| crystal | symmetry | case | method | remark | result |
|---|---|---|---|---|---|
| diamond cubic Si | Fd3̄m | pair made of substitutional In and a Ni interstitial defect (In_Si–Niᵢ), net magnetization 0 μB (q = +1), 1 μB (q = 0) | HISS | this method missed its lab check | (+1/0) level relative to the valence band maximum 0.12 eV; (+1/0) level's depth below the conduction band minimum 1.30 eV |
| monoclinic HfO₂ | - | pair made of a Si dopant on a Hf site and a Cu interstitial defect (Si_Hf–Cuᵢ), charge 0, spin 1/2, about C1 symmetry, nucleus: O with 3 Hf at 2.04 to 2.21 Å and 1 Cu at 2.22 Å, 2.22 Å from the atom with the most spin | HSE06 | - | p contribution to the site's PAW-sphere spin magnetisation 0.019 electrons |
| α-cristobalite SiO₂(101) surface with 4.9 single silanol groups per nm² | - | band of the bend of OH bonded to Ru and Si (mixed with the rock of CH3 bonded to C; one mode per cell) at the reacting site after the step O-H* + Ru(EtCp)(dmpd) → O-Ru(dmpd)* + EtCpH (dmpd = 2,4-dimethylpentadienyl), in-plane cell area of 1.6 nm² | r2SCAN+rVV10 | such values missed their lab check in r2SCAN+rVV10; the product may have lower forms | harmonic vibrational frequency 1043 1/cm |
| ordered Hf₀.₅Zr₀.₅O₂ | Pc | pair made of a La dopant on a Hf site and a vacant O site (La_Hf–Va_O), polar orthorhombic phase, Hf and Zr in alternate (001) planes, charge +2, spin 1/2, on the O site with 2 Hf and 1 Zr at a mean 2.11 Å, about C1 symmetry, nucleus: Zr with 7 O at 2.03 to 2.28 Å, 2.28 Å from the atom with the most spin | HSE06 | the defect's images may have set the spin's place | quadrupole interaction constant eQV_zz/h for zirconium-91 -35.4 MHz; EFG asymmetry (V_xx − V_yy)/V_zz 0.25; atomic spin population (Voronoi partitioning) -0.005 electrons; atomic s spin population ρ_s (PAW sphere) -0.001 electrons; d-orbital spin population in the atom's PAW sphere -0.005 electrons |
| zinc-blende GaAs | F-43m | Ga on As's site next to N on As's site, charge 0, spin 1, about Cs symmetry, nucleus: Ga with 4 Ga at 2.44 to 2.59 Å, part of the defect and with the most spin | HSE06 | the ground state is unsure | atomic spin population (Voronoi partitioning) 0.520 electrons; atomic s spin population ρ_s (PAW sphere) -0.002 electrons; p contribution to the site's PAW-sphere spin magnetisation 0.421 electrons; d-orbital spin population in the atom's PAW sphere 0.024 electrons |
| α-Al₂O₃ | - | pair made of a C dopant on an O site and a Zr dopant on an Al site (C_O–Zr_Al), charge +1, atom: C with 1 O at 1.71 Å, 3 Al at 1.97 to 2.03 Å and 1 Zr at 2.16 Å, part of the defect | r2SCAN ΔSCF | such values missed their lab check; less sure, as charge may have moved towards the hole | C 1s BE shift referenced to the carbon-on-aluminum defect with charge +1 -8.42 eV; C 1s XPS shift due to final-state effects (referenced to carbon substituting for aluminum in the +1 charge state) -0.76 eV |
| In-Ga-Zn oxide (amorphous, 5:1:3 metal atomic ratio) | - | Zn atom (bonded to 4 O; 3.97 Å from the defect) at interstitial H (charge -1; as H on metal; nearest metals Zn at 1.7 Å, Zn at 1.9 Å, In at 2.3 Å, Ga at 2.4 Å and Zn at 3.1 Å) | HSE06 on r2SCAN geometries | such values missed their lab check; a learned potential made the glass; usually not the lowest form at this charge | electric quadrupole interaction constant C_Q(⁶⁷Zn) 29.8 MHz |
| a single Nb adatom on Nb(100) | - | - | RPBE | the same calculation in r2SCAN+rVV10 missed its lab check on barriers | surface migration energy by the hopping mechanism, easiest direction 0.847 eV |
| bixbyite In₂O₃(111) with a bridging hydroxyl coverage of 3.4 OH/nm² | - | reaction O-H* + InEt2(hmds) → O-InEt2* + SiMe3(NHSiMe3) (first ligand exchange; hmds = bis(trimethylsilyl)amido), A = 1.78 nm² per surface cell | r2SCAN+rVV10 | - | ZPE contribution to the surface reaction barrier E_a, referenced to the adsorbed reactant -0.13 eV; zero-point energy correction to the transition-state energy relative to the separated reactants -0.09 eV; ZPE correction to the adsorption energy of the unreacted adsorbed state 0.04 eV; change in zero-point energy from the separated reactants to the separated products 0.03 eV |
| zincblende InP | F4̄3m | pair made of a Hf dopant on an In site and a vacant In site (Hf_In–Va_In), at the global minimum of its migration energy profile | HSE06 | the same calculation in r2SCAN missed its lab check | min eig(P_ij), elastic dipole tensor, q = -2, E_F − E_VBM = 0 (positive for expansion) -8.3 eV; second-largest principal value of the elastic dipole tensor P_ij at q = -2 with the Fermi level at the valence band edge (positive sign for expansion) -7.4 eV; P_max(q = -2, E_F = E_VBM), largest eigenvalue of the elastic dipole tensor (positive = expansion) -7.1 eV |
| Ga₂O₃ in the amorphous phase | - | Ga atom (bonded to 5 O; 2.80 Å from the defect) at interstitial H (charge +1; as a hydroxyl; nearest metals Ga at 2.5 Å, Ga at 2.5 Å, Ga at 2.6 Å, Ga at 2.8 Å and Ga at 2.8 Å) | HSE06 on r2SCAN geometries | such values missed their lab check; a learned potential made the glass | ⁷¹Ga quadrupolar coupling constant C_Q 22.6 MHz |
| bare Ru(0001) | - | N atom (bonded to C and W, and to Ru of the surface) of intact adsorbed W(NtBu)2(NMe2)2, coverage 0.63 per nm² | PBEsol ΔSCF on r2SCAN+rVV10 geometries | not checked against measurements; partly dissociated, with a bond stretched by over 18%; at best metastable, as a reacted form is lower | core-level N 1s binding-energy shift (relative to N bonded to C and W in gaseous W(NtBu)2(NMe2)2, after adding the adsorbate-free surface's work function) 0.24 eV |
| wurtzite AlN | P6₃mc | pair made of a S dopant on a N site and a Ti dopant on an Al site (S_N–Ti_Al), charge 0, spin 1, about C3v symmetry, nucleus: Ti with 4 N at 2.04 to 2.42 Å and 1 S at 2.35 Å, part of the defect and with the most spin | PBEsol on HSE06 geometries | transition-metal guests' couplings missed their lab check; the orbital term is left out, and may be large | axial component of the ⁴⁷Ti hyperfine tensor, (A∥ − a_iso)/2 -5.28 MHz |
| cubic Y2O3 | Ia-3 | Ca on Y's site, charge 0, spin 1/2, on the Y site with 6 O at a mean 2.28 Å, about C1 symmetry, nucleus: O with 4 Y at 2.25 to 2.33 Å, 2.84 Å from the atom with the most spin | DD-PBE0 on HSE06 geometries | a lower, rearranged state exists; the sign means little, as η is near 1 | ¹⁷O quadrupole coupling constant 0.81 MHz |
| β-Si₃N₄ | - | C dopant on a Si site (C_Si), net magnetization 1 μB (q = -1), 0 μB (q = -2) | DD-r2SCAN | one charge is never the lowest (negative U); from an extrapolated curve; such barriers missed their lab check, and real ones can be far lower | classical activation energy for hole capture at charge -2, from the CC diagram 1.89 eV |
| the reaction SiH4* → SiH3* + H* on Si-terminated CoSi2(111) precovered with 9.9 Cl per nm² | - | 1.12 nm² cell | RPBE//rev-vdW-DF2 | the layer has a lower arrangement that the search missed; the surface itself rearranges; the layer rearranges into a higher form than its reference, and a lower one may exist; may include a further rebuilding of the surface | transition-state energy referenced to the vapor-phase reactant 2.13 eV |